Simulation summary

Q: What does PET-OMat-S (machine-learned potential) give for NiW [R-3m] (remark: without LO-TO splitting)?
A: The top optical phonon is 215 cm-1.

Q: What does rigid-ion Morse (force field) give for MgMnO2 [P3m1] (remark: without LO-TO splitting)?
A: The top optical phonon is 676 cm-1.

Task: estimate the LCBOP (force field) result for cubic diamond (carbon) (+2.4% (001) biaxial strain) (remark: without LO-TO splitting).
Answer: top optical phonon 1163 cm-1
In experiments on unstrained C (diamond, Fd-3m), the highest zone-centre phonon is 1331 cm⁻¹ (Raman).

Q: What does SevenNet-l3i5 (machine-learned potential) give for θ-TaN [P-6m2] (remark: without LO-TO splitting)?
A: The top optical phonon is 503 cm-1.

Task: estimate the PET-OMAD-S (machine-learned potential) result for a sheet of SnTiSSe3 (uniaxial strain ε_xx = -2%, x ∥ shortest lattice vector) (remark: without LO-TO splitting).
Answer: top optical phonon 332 cm-1

Task: estimate the MACE-MPA-0+D3(BJ) (machine-learned potential) result for In2Ga2AsBi3 [R3m, No. 160] (remark: without LO-TO splitting).
Answer: top optical phonon 196 cm-1

Task: estimate the MACE-MPA-0 (machine-learned potential) result for Ga6EuNa [P4/mmm, No. 123] (remark: without LO-TO splitting).
Answer: top optical phonon 224 cm-1

Task: estimate the PET-OMat-S+D3(BJ) (machine-learned potential) result for a sheet of Mg2H2O3 (isotropic in-plane strain of +3%) (remark: without LO-TO splitting).
Answer: top optical phonon 3824 cm-1